DFT results

(101)-oriented alpha-cristobalite SiO₂ with 4.9 Q3 Si-OH surface sites per nm², band of the Si-O stretch of O bonded to Hf and Si (mixed with the Hf-O stretch of O bonded to Hf and Si; one mode per cell) at the reacting site before the step O-HfCl3* + iPrOH → O-HfCl2(OiPr)* + HCl (earlier: HfCl4 binds at O-H and loses Cl as HCl), 1.6 nm² cell by DFT (PBEsol) (remark: not checked against measurements) -> IR intensity per cell with the field normal to the surface 350 km/mol